Simulation summary

transition-state theory on r2SCAN+rVV10 predicts that the reaction HfCp(NMe2)3 → Hf(C5H5)(NMe2)2* + NMe2* (HfCp(NMe2)3 = (cyclopentadienyl)tris(dimethylamido)hafnium) at a full inhibitor layer of (dimethylamino)trimethylsilane (bound by SiMe3(NMe2) → SiC5H14N* + ½ H2; 2.0 per nm²) on bare tungsten(110) (A = 1.48 nm², P = 10 Pa) (remark: not checked against measurements; from a constrained structure, not a true saddle; the inhibitors move aside, over an unknown barrier; with estimated vibrations) has a log10 of the prefactor of the reaction from the adsorbed state in s⁻¹ at 250 °C of 8.2 and a log10 of the forward rate constant from the adsorbed state (s⁻¹) at 250 °C of -18.9.

r2SCAN+rVV10 gives one Mn atom adsorbed on 6% biaxially tensile-strained free-standing pristine graphene (as adsorbed) (remark: this method missed its lab check) a normal distance to the central plane of the 2D layer of 2.01 Å.

GGA-PBEsol predicts that the Cu/F/Cu sandwich with fcc (001) leads and an F coverage of 7 atoms/nm² (layers listed bottom to top, close-packed directions aligned) (remark: the same calculation in r2SCAN missed its lab check; an idealized interface) has a work of separation along the weakest cleavage plane of 1.75 J m⁻².

harmonic transition-state theory on rev-vdW-DF2 predicts that the reaction Ru(EtCp)(dmpd)* → Ru(cyclo[C(CHCH3)CHCHCHCH])(dmpd)* + H* on Ru(0001) precovered with 10.1 H per nm² (1.59 nm² cell, dmpd: 2,4-dimethylpentadienyl) (remark: this method missed its lab check on clean surfaces' barriers; the search may have missed a lower arrangement of the layer; may be too fast, as any rise to the separated fragments isn't counted) has a decadic logarithm of the forward rate coefficient in s⁻¹ at 200 °C of 8.5, a decadic logarithm of the forward rate coefficient in s⁻¹ at 300 °C of 9.2 and a decadic logarithm of the forward rate coefficient in s⁻¹ at 400 °C of 9.7.

r2SCAN+rVV10 predicts that the reaction Si-O + HF → Si-F + H-O of one molecule with one Si-O bond in low-density amorphous SiO2 (transition state for one 1.62 Å Si–O bond chosen for a low TS energy, attacked Si bonded to 4 O, leaving O bonded to 2 Si with a bond angle of 129°) (remark: the glass is a bond-switching model; the attacked bond doesn't fully break) has an imaginary frequency (rest of the glass fixed) of 648 cm^-1, a Si(attacked)–O(leaving) distance of 1.75 Å, a Si(attacked)–F(molecule) distance of 1.87 Å, an interatomic distance between the reacting molecule's F and the migrating H of 1.19 Å and a distance between the leaving O and the transferred H of 1.18 Å.

PBEsol ΔSCF on r2SCAN+rVV10 geometries predicts that a Hf atom (in C9H17HfN2; bonded to 2 N and 5 C, and to 2 Si of the surface) of the adsorbed product of the step HfCp(NMe2)3 → Hf(C5H5)(NMe2)2* + NMe2* on bare Si(100), with buckled dimers (p(2×2)) (coverage 0.85 per nm²) (remark: its lab check passed, but had no case like this; its calibration, in a metal, may not carry over; the product may have lower forms; less sure, as electrons probably drifted into a level that the hole pulls down; less sure for a transition metal in a compound) has a Hf 4f7/2 binding energy (referenced to the vacuum level of the adsorbate-free surface, calibrated to one measured line) of 20.71 eV.

r2SCAN+SOC + Boltzmann transport with a constant mean free path predicts that Ga1 La1 Zn1 (space group P6_3/mmc, no. 194) (r2SCAN-relaxed structure) (remark: not checked against measurements) has a transverse orbital magnetoresistance Δρ/ρ at Bλ = 100 T nm (averaged over three axes) of 2.0 %, a transverse orbital magnetoresistance Δρ/ρ at Bλ = 1000 T nm (averaged over three axes) of 63 %, an orbital contribution to the longitudinal magnetoresistance at Bλ = 100 T nm, averaged over x, y and z of 0.66 % and an orbital contribution to the longitudinal magnetoresistance at Bλ = 1000 T nm, averaged over x, y and z of 12 %.

PBEsol ΔSCF on r2SCAN+rVV10 geometries predicts that a Pt atom (bonded to 6 C) of gaseous (1,5-cyclooctadiene)dimethylplatinum (PtMe2(cod)) (molecule in vacuo) (remark: its lab check passed, but lacked some of these elements; less sure for a transition metal in a compound) has a core-level Pt 4f7/2 binding-energy shift (relative to Pt bonded to 8 C in gaseous Pt(MeCp)Me3) of -0.70 eV.